{"compound": "Ba2SrLu4O9", "space_group": "R32", "system": "at 10 GPa", "method": "DFT (PBEsol)", "mean electron effective mass [m_e]": 0.51}
{"compound": "C4H12Ag2N4O8Pt", "space_group": "P2_1/c, monoclinic", "method": "r²SCAN+D3(BJ)", "mean electron effective mass [m_e]": 1.99}
{"compound": "Hf4SnS9Se", "space_group": "P3m1", "method": "TASK", "mean electron effective mass [m_e]": 0.59}
{"compound": "Sr2BiPO6", "space_group": "Cmc21", "system": "on the lattice of Ca2BiPO6", "method": "r2SCAN meta-GGA", "mean electron effective mass [m_e]": 0.94}
{"compound": "monoclinic Ga2S3", "method": "r2SCAN meta-GGA", "mean electron effective mass [m_e]": 0.28}
{"compound": "K2Ga2As3", "space_group": "P2_1/c, monoclinic", "system": "+1.5% [100] uniaxial strain", "method": "DFT (PBEsol)", "mean electron effective mass [m_e]": 0.16}
{"compound": "Ca6SO2Br6", "space_group": "P-31m, trigonal", "method": "MGGAC", "mean electron effective mass [m_e]": 0.83}
{"compound": "C16H8Br2N2O2", "space_group": "P2_1/c, monoclinic", "method": "r²SCAN+D3(BJ)", "remark": "doubtful", "mean electron effective mass [m_e]": 7.97}
{"compound": "FrLiHgSe2", "space_group": "I-4m2, tetragonal", "method": "SCAN", "mean electron effective mass [m_e]": 0.14}
{"compound": "C32H34N2O2S2", "space_group": "P-1", "system": "at 4.5 GPa", "method": "SCC-DFTB+LJ (tight binding)", "remark": "doubtful", "mean electron effective mass [m_e]": 5.43}
{"compound": "ZrSnPtS6", "space_group": "P3m1, trigonal", "system": "biaxially strained by +0.5% in the (0001) plane", "method": "MVS", "mean electron effective mass [m_e]": 0.69}
{"compound": "C6H18Cl4P2Si", "space_group": "P2_1/c, monoclinic", "system": "at 1 GPa", "method": "rVV10", "remark": "doubtful", "mean electron effective mass [m_e]": 2.52}
{"compound": "Zr2N2O", "space_group": "I4/mmm, tetragonal", "system": "biaxially strained by +3% in the (100) plane", "method": "HSE06 hybrid DFT", "remark": "doubtful", "mean electron effective mass [m_e]": 0.40}
{"compound": "Ti2SnZrS8", "space_group": "P3m1, trigonal", "method": "HSE06 hybrid DFT", "mean electron effective mass [m_e]": 0.80}
{"compound": "Y2ScGaO6", "space_group": "R-3, rhombohedral", "method": "mBJ", "mean electron effective mass [m_e]": 2.39}
{"compound": "Ti2Ag2ZnF14", "space_group": "C2/m, monoclinic", "method": "r2SCAN meta-GGA", "remark": "doubtful: the gap is so narrow that the bands may be inverted", "mean electron effective mass [m_e]": 1.55}
{"compound": "thortveitite-type Mg2As2O7", "system": "+1% [010] uniaxial strain", "method": "DFT (PBEsol)", "mean electron effective mass [m_e]": 0.40}
{"compound": "Y2ZnPtO6", "space_group": "C2/m, monoclinic", "method": "r2SCAN meta-GGA", "remark": "doubtful", "mean electron effective mass [m_e]": 1.67}
{"compound": "Pb2Zn3STe4", "space_group": "R3m, rhombohedral", "system": "in the Cd2Zn3STe4 lattice", "method": "r2SCAN meta-GGA", "mean electron effective mass [m_e]": 0.63}
{"compound": "MgCu2SiSSe3", "space_group": "Cm, monoclinic", "system": "biaxially strained by +0.8% in the (001) plane", "method": "SCAN+rVV10", "mean electron effective mass [m_e]": 0.18}
{"compound": "TiO2", "space_group": "P6222", "method": "HSE06 hybrid DFT", "mean electron effective mass [m_e]": 1.13, "measured": "TiO2 (anatase, I41/amd): electron mass 1 m_e (smallest effective mass, slightly oxygen-deficient)"}
{"compound": "MgBePb2P4", "space_group": "I-4", "method": "MS0", "remark": "doubtful", "mean electron effective mass [m_e]": 0.23}
{"compound": "Pb3ZrSn2O9", "space_group": "Cm, monoclinic", "method": "LAK", "remark": "doubtful", "mean electron effective mass [m_e]": 0.40}
{"compound": "K2Cd2STeSe", "space_group": "Cm, monoclinic", "method": "DFT (PBEsol)", "mean electron effective mass [m_e]": 0.19}
{"compound": "Nb3VO10", "space_group": "Pm, monoclinic", "method": "r2SCAN meta-GGA", "mean electron effective mass [m_e]": 2.27}
{"compound": "CaIn2S4", "space_group": "R3m", "method": "r²SCAN+D3(BJ)", "mean electron effective mass [m_e]": 0.22}
{"compound": "CaZrPb2O6", "space_group": "F-43m, cubic", "method": "DFT-LDA", "mean electron effective mass [m_e]": 0.35}
{"compound": "Li2SiSeO6", "space_group": "R3, rhombohedral", "system": "in the Li2SiTeO6 lattice", "method": "DFT-LDA", "mean electron effective mass [m_e]": 0.76}
{"compound": "CaAt2", "space_group": "P-3m1, trigonal", "system": "biaxially strained by +3% in the (0001) plane", "method": "LDA (VWN)", "mean electron effective mass [m_e]": 0.21}
{"compound": "LiLuNiSn", "space_group": "F-43m, cubic", "method": "r2SCAN meta-GGA", "mean electron effective mass [m_e]": 0.66}
{"compound": "C6H14O5", "space_group": "C2, monoclinic", "system": "at 3 GPa", "method": "rVV10", "remark": "doubtful", "mean electron effective mass [m_e]": 3.29}
{"compound": "CdAl2O4", "space_group": "P21/m", "system": "+1% biaxial strain in the (001) plane", "method": "DFT (PBEsol)", "mean electron effective mass [m_e]": 0.34}